## Sn3Zr5 (space group P63/mcm, hexagonal), relaxed using the r2SCAN functional
DFT-PBEsol results
⟨vF⟩: 3.32 ×10⁵ m/s

## A15 SnTa3, relaxed using the r2SCAN functional
LAK results
⟨vF⟩: 3.71 ×10⁵ m/s

## V3B4 (space group Immm, orthorhombic), relaxed using the r2SCAN functional, a the shortest axis and c the longest
DFT-PBEsol results
⟨vF⟩: 4.52 ×10⁵ m/s

## rock-salt lutetium monosulfide (space group Fm-3m, cubic), relaxed using the r2SCAN functional
DFT-PBEsol results
⟨vF⟩: 9.99 ×10⁵ m/s

## PtCaSi (space group Pnma, orthorhombic), DFT-r2SCAN optimised structure, b0 < a0 < c0
DFT (r2SCAN) results
⟨vF⟩: 5.79 ×10⁵ m/s

## hafnium silicon selenide (HfSiSe) (space group P4/nmm, tetragonal), relaxed using the r2SCAN functional
DFT-PBEsol results
⟨vF⟩: 7.54 ×10⁵ m/s

## NiAs-type platinum monobismuthide (space group P63/mmc, hexagonal), relaxed using the r2SCAN functional
LAK results
⟨vF⟩: 10.7 ×10⁵ m/s

## LuB2C2 (space group P4/mbm, tetragonal), relaxed using the r2SCAN functional
DFT (r2SCAN) results
⟨vF⟩: 8.79 ×10⁵ m/s

## HfOsSi (space group P-62m), r2SCAN structure
DFT-PBEsol results
⟨vF⟩: 5.37 ×10⁵ m/s

## Rh2SrP2 (space group I4/mmm, tetragonal), relaxed using the r2SCAN functional
DFT-PBEsol results
⟨vF⟩: 5.19 ×10⁵ m/s

## Tl2Pd3Se2 (space group R-3m, rhombohedral), relaxed using the r2SCAN functional
hybrid DFT (HSE06) results
⟨vF⟩: 5.23 ×10⁵ m/s

## SnNiY (space group Pnma, orthorhombic), DFT-r2SCAN optimised structure, b0 < a0 < c0
DFT (r2SCAN) results
⟨vF⟩: 4.48 ×10⁵ m/s

## Pd2LaGe2 (space group I4/mmm, tetragonal), relaxed using the r2SCAN functional
DFT-PBEsol results
⟨vF⟩: 6.18 ×10⁵ m/s

## Cu4LaP3 (space group P4/nmm, tetragonal), relaxed using the r2SCAN functional
DFT (r2SCAN) results
⟨vF⟩: 6.12 ×10⁵ m/s

## B1 titanium carbide, relaxed using the r2SCAN functional
hybrid DFT (HSE06) results
⟨vF⟩: 8.82 ×10⁵ m/s

## shandite-type In2Rh3S2, relaxed using the r2SCAN functional
DFT-PBEsol results
⟨vF⟩: 3.55 ×10⁵ m/s

## Sc2BC2 (space group I4/mmm), r2SCAN structure
hybrid DFT (HSE06) results
⟨vF⟩: 5.65 ×10⁵ m/s

## Al8Cu4Lu (space group I4/mmm, tetragonal), relaxed using the r2SCAN functional
LAK results
⟨vF⟩: 7.06 ×10⁵ m/s

## Cu4Bi5S10 (space group C2/m, monoclinic), r2SCAN-optimized geometry with lattice parameters b < c < a
DFT-PBEsol results
⟨vF⟩: 2.39 ×10⁵ m/s

## PdTiGe (space group P-62m, hexagonal), relaxed using the r2SCAN functional
LAK results
⟨vF⟩: 2.57 ×10⁵ m/s

## PtSbS (space group P213, cubic), relaxed using the r2SCAN functional
LAK results
⟨vF⟩: 4.05 ×10⁵ m/s

## molybdenum borosilicide (Mo5SiB2) (space group I4/mcm, tetragonal), relaxed using the r2SCAN functional
hybrid DFT (HSE06) results
⟨vF⟩: 5.45 ×10⁵ m/s

## Nb5Sr2O9 (space group P4/mmm, tetragonal), relaxed using the r2SCAN functional
DFT (r2SCAN) results
⟨vF⟩: 5.82 ×10⁵ m/s

## FeB-type NiY, r2SCAN-optimized geometry with lattice parameters b < c < a
DFT-PBEsol results
⟨vF⟩: 3.68 ×10⁵ m/s